Simulation summary

According to PBEsol, a (10-10)-oriented surface of Mg<sub>3</sub>PtGa<sub>3</sub>Ge<sub>2</sub> (magnesium platinum gallium germanide) (P-62m, no. 189) (17.5-Å-thick slab) has a work function of 3.95 eV.
According to HISS, a (001)-oriented surface of MgScPt intermetallic (Pnma, no. 62) (4.1-Å-thick slab) has a work function of 2.84 eV.
At the r2SCAN level, a (10-10)-oriented surface of MoCr<sub>2</sub> intermetallic (P6<sub>3</sub>/mmc, no. 194) (12.4-Å-thick slab) shows a work function of 4.47 eV.
According to SOGGA, a sheet of Hf<sub>2</sub>Zr<sub>2</sub>VSe<sub>10</sub> (hafnium zirconium vanadium selenide) (C2/m, no. 12) (2-layer) has a work function of 5.51 eV.
According to PBEsol, a (110) film of ScAuAg (about 7 Å thick, with Cd for the outermost Ag) has a work function of 4.29 eV.
At the r2SCAN+D3(BJ)-ATM level, a (010)-oriented surface of titanium aluminide (TiAl) (Pmma, no. 51) (13.5-Å-thick slab) shows a work function of 4.02 eV.
At the AM05 level, a (010)-oriented surface of SrMgAgAl<sub>2</sub> intermetallic (Imm2, no. 44) (9.0-Å-thick slab) shows a work function of 2.69 eV.
According to r2SCAN, a (11-20)-oriented surface of YNiCuZn intermetallic (R3m, no. 160) (4.1-Å-thick slab) has a work function of 4.00 eV.
According to r2SCAN+rVV10, a (100)-oriented surface of tricobalt boride (Co<sub>3</sub>B) (Pnma, no. 62) (10.2-Å-thick slab) has a work function of 4.56 eV.
According to r2SCAN, the Th<sub>2</sub>NBiO(100) surface (I-4m2, no. 119) (6.1-Å-thick slab) has a work function of 2.62 eV.
According to r2SCAN, the Heusler VNi<sub>2</sub>Al(110) surface (8.1-Å-thick slab) has a work function of 4.61 eV.
According to WC, a (100)-oriented surface of Ca<sub>2</sub>AlF<sub>8</sub> (calcium aluminum fluoride) (C2/m, no. 12) (4.4-Å-thick slab) has a work function of 6.71 eV.
According to r2SCAN, a (10-10)-oriented surface of Yb<sub>3</sub>AuIn<sub>3</sub>Ge<sub>2</sub> (ytterbium gold indium germanide) (P-62m, no. 189) (6.3-Å-thick slab) has a work function of 3.58 eV.
At the LDA level, the (100) surface of BaZn2Si2 (I4/mmm) (6.7 Å film) shows a work function of 3.77 eV.
According to BEEF-vdW, a (001)-oriented surface of EuGa intermetallic (C2/m, no. 12) (10.5-Å-thick slab) has a work function of 3.04 eV.
According to r2SCAN+SOC, a (100)-oriented surface of Pt<sub>3</sub>Cu<sub>4</sub> intermetallic (I4/mmm, no. 139) (5.5-Å-thick slab) has a work function of 5.44 eV.
At the HSE12s level, a (001)-oriented surface of CaIrP (calcium iridium phosphide) (P2<sub>1</sub>3, no. 198) (9.2-Å-thick slab) shows a work function of 3.95 eV.
At the PBEsol level, a (001)-oriented surface of Y<sub>2</sub>RhAl<sub>4</sub>Ge<sub>2</sub> (yttrium rhodium aluminum germanide) (I4/mmm, no. 139) (9.8-Å-thick slab) shows a work function of 2.82 eV.
According to LDA, a sheet of ZrReSe<sub>4</sub> (zirconium rhenium selenide) (C2/m, no. 12) (1L) has a work function of 5.45 eV.
At the r2SCAN+rVV10 level, a (10-10)-oriented surface of IrNi<sub>2</sub>Sb<sub>6</sub> (iridium nickel antimonide) (P-31m, no. 162) (11.5-Å-thick slab) shows a work function of 4.68 eV.
According to r2SCAN, a (10-11) film of Ta6Al7 (about 13 Å thick, with Ge for the outermost Al) has a work function of 3.91 eV.
At the PBEsol level, a (100)-oriented surface of dicobalt boride (Co<sub>2</sub>B) (I4/mcm, no. 140) (7.4-Å-thick slab) shows a work function of 4.24 eV.
At the LDA level, the ordered Mg<sub>0.6</sub>Zn<sub>0.4</sub>(100) surface (Immm, no. 71) (4.4-Å-thick slab) shows a work function of 3.95 eV.
At the r2SCAN level, a (10-10)-oriented surface of magnesium cyanamide (MgCN<sub>2</sub>) (R-3m, no. 166) (6.6-Å-thick slab) shows a work function of 4.71 eV.
According to PBEsol, a (100)-oriented surface of MgHfBi intermetallic (P4/nmm, no. 129) (8.7-Å-thick slab) has a work function of 4.00 eV.
At the LDA level, a (001)-oriented surface of RhCu intermetallic (I4<sub>1</sub>/amd, no. 141) (11.1-Å-thick slab) shows a work function of 5.12 eV.
At the LDA level, a (100) film of Ru<sub>4</sub>Ni<sub>3</sub> intermetallic (~8 Å thick ({221} of the parent cubic lattice), outermost Ru replaced by Rh) shows a work function of 4.76 eV.
According to HSE06, a (10-10)-oriented surface of Mg<sub>3</sub>Ir<sub>2</sub>CuIn<sub>3</sub> intermetallic (P-62m, no. 189) (13.2-Å-thick slab) has a work function of 4.11 eV.
At the PBEsol level, the (010) surface of Ti5Sb (Cmmm) (13.0 Å film) shows a work function of 4.53 eV.
According to r2SCAN+SOC, the ordered Hf<sub>0.5</sub>Zr<sub>2.5</sub>In<sub>2</sub>(110) surface (P4/mmm, no. 123) (4.4-Å-thick slab) has a work function of 3.94 eV.
According to SOGGA, a (0001)-oriented surface of FeRh<sub>4</sub>Si<sub>2</sub> (iron rhodium silicide) (R-3m, no. 166) (6.6-Å-thick slab) has a work function of 4.48 eV.
According to r2SCAN, the RuCo<sub>2</sub>GeSi<sub>2</sub>(110) surface (P4mm, no. 99) (6.1-Å-thick slab) (remark: doubtful) has a work function of 4.79 eV.